First-principles data

We ran r2SCAN+rVV10 on La2SnSb (space group Cmcm, orthorhombic) and found that its average La Bader charge is 1.46 e, its average Sn Bader charge is -1.25 e and its average Sb Bader charge is -1.66 e.
When SrPuBr4 (space group R-3m, rhombohedral) is calculated with r2SCAN+rVV10, the Pu-projected spin moment magnitude from a calculation with spin-orbit coupling is 5.45 Bohr magnetons and the spin contribution to the total magnetic moment with SOC is 5.87 μB per formula unit.